DFT results

Calculations on HCN* on Si-terminated Mo5Si3(110) with RPBE//rev-vdW-DF2 (remark: the same calculation in rev-vdW-DF2 missed its lab check) yield a surface binding energy of the adsorbate, Eb (negative if bound) of -0.86 eV and a formation energy relative to CH4(g), NH3(g) and H2(g) of 2.34 eV.
Calculations on SiCl2 on hydroxylated α-cristobalite SiO2(101) with 4.9 Q3 silanols per nm² (intact molecule, surface coverage 0.61 nm^-2) with rev-vdW-DF2//r²SCAN+rVV10 (remark: the same calculation in r2SCAN+rVV10 missed its lab check; at best metastable, as a reacted form is lower in r2SCAN+rVV10) yield an adsorption energy, negative when adsorption is favourable of -0.75 eV.
With RPA+rSE@PBEsol//r²SCAN+rVV10, we obtain for SiMe3(NMe2) adsorbed on amorphous HfO2 with 6.7 F per nm² (intact molecule, surface coverage 0.84 nm^-2) (remark: not checked against measurements; one small patch, and a learned potential made the glass; the surface is metastable, as it has a lower form) an adsorption energy, negative when adsorption is favourable of -1.58 eV.
With r²SCAN+rVV10, we obtain for Ta(NtBu)(NEt2)3 adsorbed on bare anatase TiO2(101) (intact molecule, surface coverage 0.52 nm^-2) (remark: not checked against measurements) an adsorption energy, negative when adsorption is favourable of -1.71 eV.